VK3Se4 in Pnma, element: V; r2SCAN+U+V (U and V by linear response); largest atomic magnetic moment from r²SCAN+U+V: 0.00 μB